Computed values

## Na$_4$MgTeO$_6$ (space group C2), substitutional Ca impurity at the Na site, Wyckoff site 2a, x = 0, y = 0.32, z = 0
r²SCAN with HSE06 band edges results
remark: further charges may be stable
number of unpaired electrons (q = +1): 0.00
number of unpaired electrons (q = 0): 1